When Sc2O2Te (space group I4/mmm) is calculated with DFT-r2SCAN, the crystal density is 5.11 g cm⁻³, the formation energy with respect to competing phases is 47 meV atom⁻¹ and the cohesive energy per atom is 6.21 eV/atom.

When L12 HfRh3 is calculated with DFT-r2SCAN, the crystal density is 13.47 g cm⁻³, the formation energy with respect to competing phases is -94 meV atom⁻¹, the cohesive energy per atom is 6.45 eV/atom and the density of states at the Fermi level is 0.80 per eV per atom.

When Ge3I4Br2 (space group P-3m1) is calculated with r²SCAN+D4, the crystal density is 4.79 g cm⁻³ and the formation energy with respect to competing phases is 14 meV atom⁻¹.

We ran r²SCAN+rVV10 on rhombohedral Ba1 Cs2 O2 (space group R-3m, No. 166) and found that its crystal density is 5.30 g cm⁻³, its formation energy with respect to competing phases is 8 meV atom⁻¹ and its cohesive energy per atom is 3.74 eV/atom.

When trigonal As2 B7 N7 Zn3 (space group P3, No. 143) is calculated with DFT-r2SCAN, the crystal density is 2.34 g cm⁻³, the formation energy with respect to competing phases is 93 meV atom⁻¹ and the cohesive energy per atom is 5.56 eV/atom.

When tetragonal Ac2 Ge2 Rh1 Ru1 (space group P-4m2, No. 115) is calculated with DFT-PBEsol, the crystal density is 9.71 g cm⁻³ and the density of states at the Fermi level is 0.39 per eV per atom.

When Sr10Sb2Te7 (space group I-4m2) is calculated with r²SCAN+rVV10, the crystal density is 4.67 g cm⁻³, the formation energy with respect to competing phases is 36 meV atom⁻¹ and the cohesive energy per atom is 4.04 eV/atom.

When orthorhombic B6 Be1 Mg1 (space group Imma, No. 74) is calculated with r²SCAN+rVV10, the crystal density is 2.39 g cm⁻³, the formation energy with respect to competing phases is 199 meV atom⁻¹, the cohesive energy per atom is 5.39 eV/atom and the density of states at the Fermi level is 0.07 per eV per atom.

When trigonal Li5 Se12 Ta6 (space group P-31m, No. 162) is calculated with DFT-r2SCAN, the crystal density is 7.90 g cm⁻³, the formation energy with respect to competing phases is 36 meV atom⁻¹, the cohesive energy per atom is 4.84 eV/atom and the density of states at the Fermi level is 0.20 per eV per atom.

When orthorhombic C2 N1 Ta1 Tc1 W1 (space group Amm2, No. 38) is calculated with DFT-r2SCAN, the crystal density is 13.43 g cm⁻³, the formation energy with respect to competing phases is 71 meV atom⁻¹, the cohesive energy per atom is 7.50 eV/atom and the density of states at the Fermi level is 0.27 per eV per atom.

We ran DFT-r2SCAN on orthorhombic C3 Hf1 Sc2 (space group Immm, No. 71) and found that its crystal density is 6.65 g cm⁻³, its formation energy with respect to competing phases is 188 meV atom⁻¹, its cohesive energy per atom is 6.78 eV/atom and its density of states at the Fermi level is 0.48 per eV per atom.

When orthorhombic Cd1 Sb2 Zn1 (space group P2_12_12_1, No. 19) is calculated with r²SCAN+rVV10, the crystal density is 6.63 g cm⁻³, the formation energy with respect to competing phases is 21 meV atom⁻¹ and the cohesive energy per atom is 2.20 eV/atom.